## TiBrI2 [Ama2, no. 40], +3% [010] uniaxial strain
r2SCAN+D3(BJ) results
longest I bond length in the first coordination shell: 2.796 Å
mean lateral strain ε_lat: -0.341 %

## GeH2ClI [Pna2_1, no. 33], at 4 GPa
HSE06+D3 results
longest I bond length in the first coordination shell: 2.516 Å
volume change: -28.27 %

## C5H5ClIAs [P2_1/m, no. 11], at 1 GPa
r2SCAN+D3(BJ) results
longest I bond length in the first coordination shell: 1.639 Å
volume change: -10.51 %

## HgBrI [Cmc21]
HSE06+D3 results
longest I bond length in the first coordination shell: 2.617 Å

## iodine(III) chloride [P-1, no. 2], at 1.5 GPa
HSE06+D3 results
longest I bond length in the first coordination shell: 2.348 Å
volume change: -14.91 %

## PtI2Br [C2/c, no. 15], (001) plane strained biaxially by +2%
HSE06 results
longest I bond length in the first coordination shell: 3.532 Å

## KSbI4 [C2/m, no. 12], (100) plane strained biaxially by -0.75%
HSE06+D3 results
longest I bond length in the first coordination shell: 3.057 Å
(100) out-of-plane strain: 0.655 %

## SrGe2I6 [C2/m], -1% biaxial strain in the (001) plane
r2SCAN+rVV10 results
longest I bond length in the first coordination shell: 3.270 Å
(001) out-of-plane strain: 1.127 %

## CdGeI4 [C2/m, no. 12], at 4 GPa
r2SCAN+rVV10 results
longest I bond length in the first coordination shell: 2.950 Å
volume change: -12.92 %

## LiFeBr2I2 [C2], +0.75% biaxial strain in the (001) plane
HSE06 results
longest I bond length in the first coordination shell: 2.817 Å
(001) out-of-plane strain: -0.479 %

## ScBr2I [C2/m, no. 12], (001) plane strained biaxially by +2.4%
HSE06+D3 results
longest I bond length in the first coordination shell: 2.896 Å
(001) out-of-plane strain: -1.050 %

## C2I4O2Pt2 [C2/c, no. 15], at 2 GPa
r2SCAN+D3(BJ) results
longest I bond length in the first coordination shell: 2.647 Å
volume change: -12.72 %

## Cs2Hg2Br2I3Cl [Pm, no. 6], -1.6% [001] uniaxial strain
r2SCAN results
longest I bond length in the first coordination shell: 2.782 Å
mean lateral strain ε_lat: 0.315 %

## C13H6F3I2N [P2_12_12_1, no. 19], at 4 GPa
HSE06+D3 results
longest I bond length in the first coordination shell: 2.077 Å
volume change: -19.76 %

## C4H5IN2O [P-1, no. 2], at 2 GPa
r2SCAN+D3(BJ) results
longest I bond length in the first coordination shell: 2.046 Å
volume change: -11.36 %

## C6H3I2NSe3 [P-1], +1.5% uniaxial strain along [010]
r2SCAN+D3(BJ) results
longest I bond length in the first coordination shell: 2.106 Å
mean lateral strain ε_lat: -0.316 %